Crystal; Space group; Case; Functional; Remark; Result
CeSiO4; I41/amd; (110) surface, 4.9 Å film; r²SCAN; -; ionization potential 7.6 eV
Pt3Ni5; P4/mmm; -; GGA-PBEsol; -; "transverse acoustic velocity v_T in polycrystalline form 2.642 km/s; Debye temperature from elastic wave velocities 381.5 K"
Cr₂Ti₃NbN₆; P3m1; Bi-for-Nb substitution (Bi_Nb), 1 in every 4 substituted; r²SCAN; -; "density of states N(E) averaged over approximately E_F ± 0.4 eV 0.321 states/eV per atom; degree of spin polarisation around E_F -13.88 %; total spin moment per cell 18.15 μB; largest atomic spin magnetic moment 2.517 μB"
Fe₂Co₃; I4/mmm; -; GGA-PBEsol; -; "a-axis length 2.796 angstrom; c 13.94 angstrom"
Sc₂Co₃Si(101̄0) slab; P6₃/mmc; film 4.3 angstroms in thickness; PBEsol+SOC; -; vacuum work function 3.4 eV
Pd₃AuBi₂Sb₆; R3̄; -; GGA-PBEsol; without LO-TO splitting; ω_max(Γ) 188 1/cm
LaLuW3O12; Cc; -; BEEF-vdW; doubtful: it includes the strain energy of another functional's geometry; formation energy -2.7 eV per atom
In7Sn2; P-31m; neutral In vacancy (next to 6 In and 6 Sn), 27-atom cell, In-rich; GGA-PBEsol; -; E_form 0.4 eV
AgSnCl₃(0001) slab; R3̄; film 12.0 angstroms in thickness; LAK; doubtful: it includes the strain energy of another functional's geometry; surface energy per unit area 0.1 J/m²
Mn₄Ir₇Ge₆; Im3̄m; Cu-for-Ir substitution (Cu_Ir) (6-fold site), 1 in every 14 substituted; r²SCAN; not the ground state; "density of states N(E) averaged over approximately E_F ± 0.4 eV 0.413 states/eV per atom; degree of spin polarisation around E_F 5.17 %; total spin moment per cell 37.57 μB; largest atomic spin magnetic moment 4.293 μB"
Fe₄Co₃; R3̄m; -; HSE; -; total magnetic moment per atom 2.5 Bohr magnetons per atom
Ba₂Ti₅O₉; P4/mmm; neutral Ti vacancy defect (Vac_Ti) (6-fold site), supercell of 32 atoms; r2SCAN+D3(BJ)-ATM; -; density of states N(E) averaged over approximately E_F ± 0.4 eV 0.297 states/eV per atom
Ca₃Cu₂O₅; Immm; F-for-O substitution (F_O) (site 3 of 3), 20% F doping; r²SCAN; -; "a-axis length 3.290 angstrom; lattice parameter b 3.692 angstrom; c 20.68 angstrom; average bond length at the dopant site (2 nearest neighbors) 2.150 angstrom; relative change in volume per atom 3.930 %"
GdTl₉Te₆; I4/m; Hg-for-Tl substitution (Hg_Tl) (9-fold site), 1 in every 18 substituted; HSE; -; "computed widest gap in the density of states around E_F 0.279 eV; computed HOMO-LUMO gap 0.000 eV"
Co₂Ag₃Cu(112̄0) slab; P3m1; film 4.0 angstroms in thickness; r²SCAN; -; total magnetic moment per atom 0.7 Bohr magnetons per atom
Hf₅AlPb₂(101) slab; I4/mcm; film 9.8 angstroms in thickness; r²SCAN; -; vacuum work function 3.7 eV
Fe₂AgS₃(010) slab; P2₁/c; film 9.2 angstroms in thickness; GGA-PBEsol; doubtful; "density of states N(E) averaged over approximately E_F ± 0.2 eV 0.466 states/eV per atom; largest atomic spin magnetic moment 2.404 μB"
PbCdSe2; R3m; P substituting for Se (3-fold site), 1 in 14; vdW-DF-cx; -; "computed widest gap in the density of states around E_F 0.715 eV; computed HOMO-LUMO gap 0.000 eV"
TaNbCo₃Cu; R3m; Hf-for-Ta substitution (Hf_Ta), 1 in every 4 substituted; r²SCAN; -; "a-axis length 4.805 angstrom; c 11.46 angstrom; average bond length at the dopant site (16 nearest neighbors) 2.847 angstrom; relative change in volume per atom 0.795 %"
GaB3N3P; P3m1; (11-20) surface, 7.2 Å film; HSE; -; electron affinity 3.5 eV
Pt₂PdNi₄; R3m; -; EAM (force field); -; bulk modulus K 171 GPa
Hf4ZnInC2; P-6m2; -; PET-MAD-S 1.6 (machine-learned potential); without LO-TO splitting; ω_max(Γ) 579 1/cm
Pd7Ni; Fm-3m; neutral Pd vacancy (next to 2 Ni and 10 Pd), 32-atom cell, Ni-rich; GGA-PBEsol; -; E_form 1.5 eV
KInTe₂; I4/mcm; neutral antisite Te on the In sublattice (Te_In), 32-site supercell, all Δμ = 0 relative to the elemental phases; GGA-PBEsol; -; E_form 2.1 eV